DFT results

| Compound | Space group | Theory | Largest spin magnetic moment in an atom-centered sphere [Bohr magnetons] | Energy of the lowest competing magnetic order relative to the lowest altermagnetic order [meV per magnetic atom] |
|---|---|---|---|---|
| CaIrO3 | Cmcm | DFT-r2SCAN | 0.41 | -25 |